* hexagonal Mn4AlSnC2 (space group P-6m2, No. 187): PBEsol+DMFT (remark: not the ground state) largest lasting moment of a d shell in the paramagnet 1.346 μB, largest instantaneous moment of a d shell 2.287 μB, mass enhancement of the quasiparticles 2.922
* tetragonal AgCd2AlSe4 (space group I-42m, No. 121), (100)-oriented surface, thickness t = 9.0 Å: HISS theoretical smallest direct gap 2.486 eV
* GaAl3BAs5 (space group R3m): PBEsol volume 21.0 Å³ per atom
* triclinic Zr2Cu2P3 (space group P-1, No. 2), O_P (next to 4 Cu and 3 Zr), 1 of 12 replaced: HSE06 substitution energy -1.19 eV
* orthorhombic Y2PdCuAl4 (space group Amm2, No. 38), Ga_Al (12-fold site), 1 of 16 replaced: MACE-MPA-0 (machine-learned potential) substitution energy -0.09 eV
* hexagonal WMo2SnS8 (space group P-6m2, No. 187), Se_S (site 1 of 4), 1 of 24 replaced: MN15 theoretical widest gap near the Fermi level 2.071 eV, theoretical gap between filled and empty levels 2.071 eV
* tetragonal Hf2SnGeO8 (space group I-4m2, No. 119): PBEsol bulk modulus 205 GPa
* orthorhombic VRh2 (space group Pnma, No. 62), (001)-oriented surface, thickness t = 15.3 Å: PBEsol work function 4.46 eV
* tetragonal V2In (space group I4/mmm, No. 139): LDA density of states within about 0.2 eV of the Fermi level 0.741 states/eV per atom, mean Fermi velocity 3.332 10⁵ m/s
* HfTaNb2S8, N_S (next to 2 Nb and 1 Ta) in a sheet, 1 of 24 replaced: PBEsol (remark: doubtful) work function 5.43 eV
* rhombohedral RuTlF6 (space group R-3m, No. 166), (11-20)-oriented surface, thickness t = 3.8 Å: PBEsol magnetic moment 0.38 μB per atom
* orthorhombic Cu2GeS2Te (space group Imm2, No. 44): r²SCAN lattice constant a 3.937 Å, lattice constant b 11.47 Å, lattice constant c 5.545 Å, density 5.193 g/cm³, mean distance to the nearest neighbour 2.323 Å, shortest distance between two atoms 2.246 Å
* CrCo3 (space group Pm-3m), (111) surface, 6.0 Å film: PET-OMat-S (machine-learned potential) surface energy 2.50 J/m²
* trigonal NiAgCu4 (space group P-3m1, No. 164): EAM (force field) shear modulus (Hill average) 29.21 GPa, Young's modulus (Hill average) 80.92 GPa, elastic constant C11 159.4 GPa, elastic constant C12 91.69 GPa, elastic constant C13 84.46 GPa, elastic constant C33 229.8 GPa
* monoclinic Sc6SnSe5 (space group C2/m, No. 12), Al_Sc (site 1 of 2), 1 of 24 replaced: r²SCAN lattice constant a 6.786 Å, lattice constant b 11.77 Å, lattice constant c 6.789 Å, mean distance from the doped site to its 6 nearest neighbours 2.733 Å, change in volume per atom 0.178 %
* rhombohedral Ta6Ru7 (space group R-3m, No. 166): r²SCAN lattice constant a 5.124 Å, lattice constant c 27.04 Å, density 14.53 g/cm³, mean distance to the nearest neighbour 2.644 Å, shortest distance between two atoms 2.544 Å